DFT results

At the r2SCAN+rVV10 level, a gain peak (mostly the twist of CH2 bonded to C and O) in the infrared difference spectrum (after less before, reacting groups only, field normal to the surface, 20 cm-1 line width) of the step O-HfCl3* + glycol → O-HfCl2(OCH2CH2OH)* + HCl (earlier: HfCl4 binds at O-H and loses Cl as HCl) on α-cristobalite SiO2(101) with 4.9 single silanols per nm² (1.6 nm² cell) (remark: such values missed their lab check in r2SCAN+rVV10; the product may have lower forms) shows a harmonic wavenumber of 1296 cm-1.